Rh growth on Rh(211) by thermal ALD, half-cycle A: Rh(acac)(CO)2, half-cycle B: CH3OH (doses: 10 Pa for 2 s then 100 Pa for 10 s, with 5 s purges, acac: acetylacetonate) was studied in a mean-field microkinetic model on rev-vdW-DF2 (worse than guessing on published processes) (remark: this model missed its lab check; every site acts as a step edge in the model; the precursor already loosens a ligand as it lands; the model has no sink for the precursor's carbon, so any that stays limits growth; saturation is unsure, as dense layers rebuild the surface; no growth of Rh, with solid C favoured; that may be false, as this functional puts deposition too far uphill), where its net Rh GPC at 100 °C equals 0.00 atoms/nm², its net Rh GPC at 200 °C equals 0.00 atoms/nm², its net Rh GPC at 300 °C equals 0.00 atoms/nm² and its net Rh GPC at 400 °C equals 0.00 atoms/nm². thermal ALD of RhSi on Si-terminated MnP-type RhSi(011) (axes b < a < c) from [RhCl(CO)2]2, then Si2H6 (doses: 10 Pa for 2 s then 100 Pa for 10 s, with 5 s purges) was studied in a mean-field microkinetic model on optB88-vdW//rev-vdW-DF2 (worse than guessing on published processes) (remark: this model missed its lab check; growth from the precursor alone may be false; the model has no sink for the precursor's carbon, so any that stays limits growth; some by-products' volatility is assumed; saturation is unsure, as dense layers rebuild the surface; no growth of RhSi, with solid SiO2 favoured; that may be false, as this functional puts deposition too far uphill; not yet steady), where its net Rh GPC at 100 °C equals 0.020 atoms/nm² and its net Si GPC at 100 °C equals 0.027 atoms/nm².